Computed values

When the (111) face of IrMn₃ (space group Pm-3m) (6.2 Å thick film) is calculated with r²SCAN (remark: doubtful), the work function is 4.14 eV.
We ran PBEsol on the (100) surface of Zr3Nb2N5 (space group C2/m) (13.8 Å film) and found that its DOS within ~0.2 eV of E_F is 0.457 states/eV per atom.
When sodium replacing calcium (Na_{Ca}) in Ni₃Fe₂Ca (space group P6/mmm) (1-in-6 replacement) is calculated with PET-OMat-S (machine-learned potential), the substitution energy is 1.59 eV.
We ran PBEsol on Ti2MnFe (space group P4/mmm) and found that its formation energy per atom is -0.39 eV/atom.
We ran r²SCAN on ordered ScSi₁.₅Ge₁.₅ (space group C2/m) and found that its formation energy per atom is -0.35 eV/atom.
We ran WC on the (11-20) surface of AlSiCN (space group P3m1) (7.7 Å film) (remark: doubtful: it includes the strain energy of another functional's geometry) and found that its γ_surf is 2.62 J m-2.
We ran rev-vdW-DF2 on beta-GaS (space group P6₃/mmc) and found that its lattice parameter a is 3.605 Å, its lattice parameter c is 15.40 Å, its calculated density is 3.901 g/cm3, its average distance from each atom to its closest neighbor is 2.349 Å and its average distance from Ga to its 4 nearest neighbors is 2.375 Å. In experiments on it, a = 3.586 Å (GaS type) and the density is 3.86 g/cm³ (298 K).
When the (010) surface of CdGePAs (space group Cc) (12.4 Å film) is calculated with r²SCAN, the VBM depth below vacuum is 5.40 eV.
When ordered Ba₀.₅Ca₀.₅PbSn₂O₆ (space group P4/mmm) is calculated with SevenNet-0 (machine-learned potential), the frequency of the highest optical mode at Γ in the computed cell is 779.9 cm-1.
We ran PBEsol on CoFe₁₂Ge₃ (space group Pm-3m) and found that its DOS within ~0.4 eV of E_F is 1.035 states/eV per atom, its spin polarization ratio near the Fermi energy is -15.27 % and its maximum local spin moment is 2.486 Bohr magnetons.
We ran r²SCAN on the (101) face of SnPt₄Sc₅ (space group P4/mmm) (12.8 Å thick film) and found that its work function is 3.90 eV.
When a (001) film of ScPdIn2 (about 11 Å thick (on the ordered crystal's own axes), with Al for the outermost In) is calculated with r²SCAN, the work function is 4.20 eV.
We ran mBEEF on ZrAg2Sn (space group Fm-3m) and found that its cell volume per atom is 19.4 Å^3/atom.
When the neutral boron interstitial (Bᵢ) in GaPd₄Y₅ (space group P4/mmm) (periodic cell with 40 atoms) is calculated with SG4, the DOS within ~0.4 eV of E_F is 0.613 states/eV per atom.
When cadmium replacing silver (Cd_{Ag}) in AgPt₂Mg₄ (space group R-3m) (1-in-4 replacement) is calculated with r²SCAN, the substitution energy is 0.05 eV.
When a neutral aluminum-on-cobalt antisite (Al_{Co}) in Al₃CoSc₂ (space group P6₃/mmc) (periodic cell with 36 atoms) is calculated with MS-PBEl, the DOS within ~0.4 eV of E_F is 0.636 states/eV per atom.